Compound  Symmetry  Case  Theory  Remark  Surface energy [J/m2]
ScAlGe  Cmcm  (010) surface, 4.9 Å film  HSE06  doubtful: it includes the strain energy of another functional's geometry  1.3
gallium tantalate (GaTaO4)  #60  (010) facet, 11.6 Å thick film  r2SCAN+D3(BJ)  -  1.5